Simulation summary

[rev-vdW-DF2] adlayer of dmap on Al-terminated NiAl(100), 1.49 nm² cell, dmap: 1-dimethylamino-2-propoxide (remark: a forced packing, past saturation): eΦ at an adsorbate coverage of 5.4 per nm² = 2.75 eV, Δq_Bader per adsorbate (mean, negative for electron gain) at 5.4 nm⁻² = -0.92 e, eΦ at an adsorbate coverage of 6.0 per nm² = 3.04 eV, Δq_Bader per adsorbate (mean, negative for electron gain) at 6.0 nm⁻² = -0.89 e
[r2SCAN meta-GGA] gallium arsenide in F-43m, ordered alloy with N on 1 of 8 As sites, cell formula Ga8As7N, SG F-43m, charge 0, tensile axis [111], other σ_ij = 0 (remark: the structure may change to another form before the highest stress): σ_true (tension, ε = 6.6%) = 4.25 GPa, σ_true (tension, ε = 9.1%) = 6.11 GPa, σ_true (tension, ε = 11.6%) = 7.88 GPa, σ_true (tension, ε = 14.1%) = 9.38 GPa, σ_true (tension, ε = 16.6%) = 10.3 GPa, σ_true (tension, ε = 19.1%) = 10.7 GPa
[r2SCAN+rVV10] hydroxylated monoclinic HfO2(-111), with 2.3 terminal OH and 2.3 bridging OH per nm², band of the bend of OH bonded to Ga and Hf (mixed with the rock of CH3 bonded to C; the higher in wavenumber of 2 such; one mode per cell) at the reacting site after the step O-H* + GaEt3 → O-GaEt2* + C2H6, 1.3 nm² cell (remark: the product may have lower forms): fraction of the band's vibrational character from the assigned motion = 37 %
[r2SCAN ΔSCF on r2SCAN+rVV10 geometries] hydroxylated monoclinic ZrO2 (001) facet with 7.5 μ-OH groups per nm², C atom (in C8H26HfN4; bonded to 3 H and N; one of 8 alike) of reacted Hf(NMe2)4 (turned into C8H26HfN4 (with H2 from the slab, on O)), adsorbate coverage of 0.93 per nm² (remark: its lab check passed, but had no case like this; other products may be lower): C 1s binding energy (referenced to the vacuum level of the adsorbate-free surface, calibrated to one measured line) = 290.84 eV
[r2SCAN+rVV10] WF6 on unpassivated, bare Ru(10-10), associative (non-dissociative) adsorption at 1.09 nm⁻²: Q_Bader(adsorbate), net = -1.22 e, work function change upon adsorption = 1.35 eV
[r2SCAN meta-GGA] InGaZnO4 (amorphous, quench rate = 3 K/ps), O atom (of a hydroxyl; neighbours Zn at 2.10 Å (which has 4 O), In at 2.17 Å (5 O), In at 2.65 Å (6 O); H at 0.974 Å; 0.97 Å from the defect) at interstitial H (charge +1; as a hydroxyl; nearest metals Ga at 2.4 Å, Zn at 2.5 Å, In at 2.6 Å, In at 3.1 Å and Zn at 3.1 Å) (remark: such values missed their lab check; a learned potential made the glass): ¹⁷O quadrupole coupling C_Q (eQV_zz/h) = -5.63 MHz, η_Q = 0.40
[r2SCAN meta-GGA] bixbyite In2O3 in Ia-3, Mo on In's site next to N on O's site, charge +1, C1 symmetry: nitrogen–molybdenum bond distance in the defect center = 1.781 angstrom, total magnetic moment (spin contribution) = 1 Bohr magnetons
[r2SCAN+rVV10] half-monolayer (2×1) phase of O in triply coordinated sites on W(110), surface W atom (bonded to 2 O and 10 W, and to F of the adsorbate; 1.2 Å below the adsorbate-free surface's top heavy atom) beside reacted MoF6 (split into F5Mo (on O and W) and F (on W)), adsorbate coverage of 0.88 per nm² (remark: other products may be lower): shortest W–O bond = 2.01 angstrom, longest W–O bond length = 2.12 angstrom, smallest bond length d(W–W) = 2.69 angstrom, longest W–W bond length = 3.29 angstrom, W(surface)-F(adsorbate) bond distance = 2.36 angstrom
[ωB97X-D3(BJ)] transition state (TS) of IrCl(CO)3 + N2O → IrOCl(CO)3 + N2, a gas-phase oxygen transfer, on the S = 0 spin surface: unsigned imaginary frequency ν_i = 672 cm^-1, net charge of the first reactant fragment from Hirshfeld population analysis = 0.22 e
[DFT (PBEsol)] polar orthorhombic (Pca21) Hf0.5Zr0.5O2 with La on 6.25% of the cation sites and Ta on 6.25% of the cation sites, (001) film at +2% biaxial strain, one quasi-random Hf14Zr14La2Ta2O64 cell (remark: not checked against measurements): average clamped static dielectric constant = 30.0, clamped out-of-plane dielectric constant of the film (static) = 29.9, direction-averaged optical permittivity = 5.35, static k value along the long a-axis at fixed strain = 24.0, static dielectric constant along b at fixed strain = 36.0, low-frequency dielectric constant along [001], the polar axis, at constant strain = 29.9
[r2SCAN-D4//ωB97X-D3(BJ)] the product complex of the gas-phase protolysis NbCp(CO)4 + HI → NbI(CO)4 + CpH, singlet (remark: not checked against measurements): relative enthalpy at 298 K (vs. separated reactants) = 12.3 kJ/mol
[r2SCAN ΔSCF on r2SCAN+rVV10 geometries] Ir(111), with a quarter layer of O in fcc hollows (2×2), surface Ir atom (bonded to 9 Ir, and to Cl of the adsorbate; 1.2 Å below the adsorbate-free surface's top heavy atom; one of 2 alike) beside intact adsorbed MoCl5, coverage 0.98 per nm² (remark: its lab check passed, but had no case like this; may be in another magnetic state; at best metastable, as a reacted form is lower; a bond of the surface opens): Ir 4f7/2 binding energy (referenced to the Fermi level, calibrated to one measured line) = 60.49 eV, Ir 4f7/2 core-level shift with respect to the substrate line = -0.32 eV, initial-state part of BE(Ir 4f7/2) − BE(substrate Ir 4f7/2) = -0.36 eV, final-state (screening) contribution to the Ir 4f7/2 binding energy shift from the substrate line = 0.04 eV
[r2SCAN meta-GGA] alpha-alumina, (Ge_Al + Si_Al) complex, most favourable atomic arrangement for each defect charge (remark: not checked against measurements): transition level ε(0/2-) measured from the VBM = 5.85 eV, pressure coefficient of ε(0/-2) − E_V = 48 meV/GPa, d[E_C − ε(0/-2)]/dP = 2 meV/GPa
[HISS] 4H-silicon carbide, (B_C + Mg_Si) complex, on the hexagonal site of Si and the quasi-cubic site of C, magnetic moment 2 μB at charge +1 and 1 μB at charge 0, metastable configuration at charge +1 (remark: one charge is never the lowest (negative U); from an extrapolated curve; such barriers missed their lab check, and real ones can be far lower): classical barrier to hole trapping by the defect in charge state 0, from configuration-coordinate curves = 0.00 eV
[LC-ωPBE-D3(BJ)/SMD//B3LYP-D4] the aqueous cleavage of the Si-O bond of Si(OH)3-OSi(OH)2F (a cluster model of SiO2) by OH⁻, 3 further explicit waters, etchant at 1 mol/L, an alternative to the lowest path found, associative path (remark: this method missed its lab check): ΔG‡(25 °C, largest rise from reactants or any earlier minimum) = 65.8 kJ/mol
[G0W0@ωB97X-D3(BJ)//ωB97X-D3(BJ)] gaseous SnCl4(OMe2), name: tetrachloro(dimethyl ether)tin (remark: not checked against measurements): ionisation energy of occupied level 14, counted from the highest, degenerate levels grouped = 17.5 eV, ionisation energy of occupied level 15, counted from the highest, degenerate levels grouped = 18.0 eV, ionisation energy of occupied level 16, counted from the highest, degenerate levels grouped = 22.4 eV, ionisation energy of occupied level 17, counted from the highest, degenerate levels grouped = 24.4 eV, ionisation energy of occupied level 18, counted from the highest, degenerate levels grouped = 24.5 eV, ionisation energy of occupied level 19, counted from the highest, degenerate levels grouped = 25.1 eV
[PBEsol on r2SCAN geometries] WC in P-6m2, Hf migration by the vacancy mechanism, on W's site, paired with a vacancy of W (remark: the same calculation in r2SCAN missed its lab check; may not be converged with the cell's size): activation energy for diffusion with a frozen-in vacancy concentration = 3.45 eV
[binary-encounter-Bethe (BEB) theory on G0W0 levels//ωB97X-D3(BJ)] gaseous MoCp2(OH), name: bis(cyclopentadienyl)(hydroxo)molybdenum (remark: not checked against measurements): ionization rate constant K_iz for Maxwellian electrons at T_e = 2 eV = 3.1e-15 m³/s, ionization rate constant K_iz for Maxwellian electrons at T_e = 3 eV = 1.5e-14 m³/s, ionization rate constant K_iz for Maxwellian electrons at T_e = 5 eV = 6.6e-14 m³/s, ionization rate constant K_iz for Maxwellian electrons at T_e = 10 eV = 2.7e-13 m³/s
[r2SCAN + T-matrix and Boltzmann transport] zinc blende Ge0.5Si0.5, Mg_Si center, ordered structure, neutral charge state, 2 unpaired electrons, defect concentration 1×10²⁰ cm⁻³ (remark: this method missed its lab check; leaves out scattering by the defect's spin or reorientation; the change in the bonds probably reaches beyond the atoms calculated; rough, as its electronic state depends on the k-points; the real, disordered material conducts heat much less well; sensitive to a small gap between the defect's levels): ⟨τ_ph-def⁻¹⟩ at 0.5 THz = 0.048 ns⁻¹, ⟨τ_ph-def⁻¹⟩ at 1 THz = 0.86 ns⁻¹, ⟨τ_ph-def⁻¹⟩ at 1.5 THz = 6.1 ns⁻¹, ⟨τ_ph-def⁻¹⟩ at 2 THz = 100 ns⁻¹, ⟨τ_ph-def⁻¹⟩ at 3 THz = 100 ns⁻¹, ⟨τ_ph-def⁻¹⟩ at 4 THz = 83 ns⁻¹
[binary-encounter-Bethe (BEB) theory on G0W0 levels//ωB97X-D3(BJ)] gaseous AlH2(OSiMe3), name: dihydrido(trimethylsiloxo)aluminium (remark: not checked against measurements): total electron impact ionisation cross-section at 12 eV = 0.414 Å², total electron impact ionisation cross-section at 15 eV = 2.27 Å², total electron impact ionisation cross-section at 20 eV = 6.79 Å², total electron impact ionisation cross-section at 30 eV = 12.8 Å², total electron impact ionisation cross-section at 50 eV = 17.4 Å², total electron impact ionisation cross-section at 70 eV = 18.2 Å²
[r2SCAN meta-GGA] silica in P41212, tetragonal α-cristobalite, [100] shear on (010) planes, relaxed in all other stresses (remark: past the first instability in r2SCAN): lowest q = 0 optic-mode frequency at shear strain γ = 56% (negative for an unstable mode) = 1.42 THz
[PBE0-D3(BJ) on r2SCAN+rVV10 geometries] ZnSnO3 (amorphous), reaction Zn-O + H2O → Zn-OH + H-O of one molecule with one Zn-O bond, bond with the minimum transition-state energy among those sampled (remark: barely checked against measurements; a learned potential made the glass; probably about 0.2 eV too low, to judge by coupled cluster on molecules; the search is unsure in glasses with a metal): reaction barrier measured from the molecule's most stable state beside the bond = 0.48 eV
[rev-vdW-DF2] Mo((CH3)3CN)2Cl2 adsorbed on Mo(110) precovered with 9.1 O per nm², supercell area of 1.75 nm² (remark: this method missed its lab check on clean surfaces; an adsorbed state may be short-lived; it may split as it lands): E_ads (negative if bound) = -4.13 eV, weakening of adsorption relative to the clean surface (positive if weaker) = 1.41 eV
[TASK on r2SCAN geometries] InSb (space group F-43m) doped with 4.5×10²⁰ cm⁻³ Sn occupying 3.12% of the Sb sublattice, non-SOC calculation, ordered array of charge-neutral dopants, undoped r2SCAN+rVV10 cell parameters (remark: the same calculation in HSE06 missed its lab check): theoretical band gap change of the undoped host at the same hole concentration in a jellium background = 0.003 eV, blue shift of the absorption edge of the undoped host at the same hole concentration in jellium = 0.410 eV, optical effective mass m*_opt of the dopant-free host with as many holes and a uniform neutralizing background = 0.364 m0, unscreened plasma frequency ħω_p (undoped host, same hole density, compensating jellium) = 1.31 eV